formula  symmetry  case  functional  remark  result
(100)-oriented tetragonal Mo₂RuNi surface  #139  3.8 Å film  HSE06 hybrid DFT  -  calculated band gap 0.00 eV
monoclinic Hf₄InGaC₂  #12  -  DFT (PBEsol)  -  density of states within about 0.4 eV of the Fermi level 0.290 states/eV per atom; energy of mixing from Hf2GaC and Hf2InC in the P63/mmc structure 10.66 meV/atom
monoclinic YAg₇Al₅  #5  Si substitutional on Al (next to 6 Ag and 4 Al), 1 in 10  DFT (PBEsol)  -  density of states within about 0.4 eV of the Fermi level 0.292 states/eV per atom
tetragonal La₇BiSb₂N₂  #139  -  HSE06 hybrid DFT  -  formation energy -1.18 eV/atom
monoclinic In₂B₂As₃Sb  #8  neutral In vacancy defect (next to 2 As and 2 Sb), 48-atom cell, from the pure elements  r2SCAN+SOC  doubtful: it includes the strain energy of another functional's geometry  formation energy -0.58 eV
WFePd6  P4/mmm  neutral W vacancy, 32-atom cell  HSE12s  -  density of states within about 0.4 eV of the Fermi level 0.290 states/eV per atom; spin polarisation near the Fermi level -12.17 %; net spin moment of the cell 17.91 μB; largest spin moment on one atom 4.127 μB
cubic NaCaCrH₆  #216  Zn substitutional on Cr, 1 in 4  r2SCAN meta-GGA  -  net spin moment of the cell 10 μB; largest spin moment on one atom 2.201 μB
(110)-oriented tetragonal ordered SnAs₀.₈P₀.₂ surface  #139  11.3 Å film  DFT (PBEsol)  -  density of states within about 0.2 eV of the Fermi level 0.389 states/eV per atom
monoclinic Yb₃Cu₄Si₄  #12  Al substitutional on Si (6-fold site), 1 in 12  DFT (PBEsol)  -  substitution energy 0.59 eV
tetragonal Mg₂ScTiRh₂Pt₂  #111  -  DFT (PBEsol)  -  density of states within about 0.4 eV of the Fermi level 0.537 states/eV per atom
(101̄1)-oriented trigonal In₂Au₂Sn surface  #164  10.1 Å film  HSE06 hybrid DFT  -  density of states within about 0.2 eV of the Fermi level 0.353 states/eV per atom
monoclinic OsClBr₃  #9  Nb substitutional on Os, 1 in 6  rVV10  -  net spin moment of the cell 9 μB; largest spin moment on one atom 1.181 μB